{"compound": "atomic N adsorbed on bare NiSi(010), in the setting Pnma, whose b is the shortest axis", "system": "areal density of adsorbates: 0.89 nm⁻²", "method": "RPBE", "remark": "the thin slab distorts; the surface is metastable, as it has a lower form", "closest bonding distance of adsorbate N to surface Si [Å]": 1.76}
{"compound": "CH3NCNCH3 on CoSi2(111) with Si termination and an Cl precoverage of 5.4 per nm²", "system": "lateral cell area: 1.12 nm²", "method": "rev-vdW-DF2", "remark": "the surface itself rearranges; the layer has a lower arrangement that the search missed", "shortest interfacial N–Si bond, adsorbate N to surface Si [Å]": 1.80, "shortest interfacial C–Co bond, adsorbate C to surface Co [Å]": 1.95, "shortest interfacial C–Si bond, adsorbate C to surface Si [Å]": 2.33, "maximum C-N bond length within the adsorbate [Å]": 1.47}